Calculated properties

BiOI(001)/SrWO4(001) stack / r2SCAN+rVV10 / work of separation: 0.328 J m-2 / smallest cross-interface atomic separation: 3.35 Å / potential step due to the interface dipole: -0.339 eV